Computed values

an N dangling bond (backed by two Si) with added H near the interface of SiO2 on Si3N4, 4.4 Å into the amorphous Si3N4 from interface 1 by r2SCAN (remark: one site in one model; shallow levels aren't counted; a lower structure may be missing) → only stable charge state within the gap of amorphous Si₃N₄ 0.00 e